crystal, symmetry, system, measured, functional, remark, result
ordered Ba0.75Sr0.25Si2, P-3m1, -, -, PET-MAD-S 1.6 (machine-learned potential), -, θD^el 318.0 K
CaIn4Pd, P21/m, "neutral vacant palladium site, simulation box of 24 atoms", -, r2SCAN meta-GGA, -, electronic density of states near the Fermi level (within about 0.4 eV) 0.371 states/eV per atom
Sr2AgGa, Amm2, -, -, r2SCAN meta-GGA, -, volume per atom 32 Å³ per atom
ordered La3SnTe1.5S0.5, P-1, "substitutional hafnium impurity at the lanthanum site (next to 2 S, 1 Sn and 3 Te), sublattice concentration 1/18", -, HSE06 hybrid DFT, -, electronic density of states near the Fermi level (within about 0.4 eV) 0.322 states/eV per atom
Nb10Ti, C2/m, -, -, r²SCAN+rVV10, -, electronic density of states near the Fermi level (within about 0.4 eV) 1.399 states/eV per atom
AuPd8Sn2, P-1, "substitutional indium impurity at the tin site, sublattice concentration 1/6", -, HSE06 hybrid DFT, -, electronic density of states near the Fermi level (within about 0.4 eV) 0.310 states/eV per atom
In2Ga3As3Sb2, Cm, "neutral Ga-on-In antisite, 30-atom cell, from the pure elements", -, LAK, doubtful: it includes the strain energy of another functional's geometry, formation energy E_f -0.3 eV
FeSiTa, Pnma, "(100) surface plane, t_film = 9.2 Å", -, DFT (PBEsol), -, work function Φ 5.1 eV
Cu2In2S5Zn, Cm, -, -, DFT (PBEsol), -, ΔHf -0.6 eV/atom
Hf2N4Sc3, C2/m, "(001) surface plane, t_film = 6.7 Å", -, PET-OMAD-S (machine-learned potential), -, surface energy γ 1.8 J/m2
Nb3Ni5Sb5, C2, "(100) surface, 13.8 Å film", -, SevenNet-l3i5 (machine-learned potential), -, surface energy γ 1.1 J/m2
ilmenite-type zinc metatitanate, R-3, "substitutional vanadium impurity at the zinc site, sublattice concentration 1/14", -, PBEsol+DMFT, -, max. long-lived d moment (PM state) 2.884 Bohr magnetons; maximum instantaneous local moment of a d shell 2.998 Bohr magnetons
rock-salt TaC, Fm-3m, -, formation enthalpy = -34 kcal/mol (cubic face-centered), DFT (PBEsol), -, ΔHf -0.7 eV/atom
SbScSe, P4/nmm, "(110) surface plane, t_film = 8.0 Å", -, DFT (PBEsol), -, work function Φ 3.9 eV
2H-copper aluminum oxide, P63/mmc, "substitutional cadmium impurity at the copper site, sublattice concentration 1/8", -, BEEF-vdW, -, total spin moment ms of the cell 0.938 Bohr magnetons; largest local spin magnetic moment μ_spin 0.173 Bohr magnetons
BaBi2O6, P-31m, "(10-11) surface plane, t_film = 14.8 Å", -, mBEEF, -, CBM depth below vacuum 5.5 eV